compound	system	functional	remark	reaction energy from separated reactants to separated products [eV]
threefold-coordinated N with a dangling bond (bonded to three Ga) near Si3N4/GaN interfaces on polar GaN faces	0.9 Å into the GaN from interface 2, the N face, (000-1), of GaN against Si3N4, total charge 0, reaction: N• + H2 → N-H + H	HSE06 hybrid DFT	one path at one site in one model; not checked against measurements	-0.21
Si dangling bond with two Si and one O back bonds near the Si(001)/SiO2 interface	1.2 Å into the Si from interface 1, total charge 0, reaction: Si• + HF → Si-F + H	r2SCAN+rVV10	one path at one site in one model; not checked against measurements	-0.39
Ga dangling-bond centre with two As and one O neighbours near the interface of Al2O3 and cation-terminated In0.5Ga0.5As(001)	0.5 Å into the In0.5Ga0.5As from interface 1, the upper cation-terminated (001) face of In0.5Ga0.5As against Al2O3, total charge 0, reaction: Ga• + HF → Ga-F + H	HSE06 hybrid DFT	one path at one site in one model; an end point may not be fully relaxed; not checked against measurements	0.71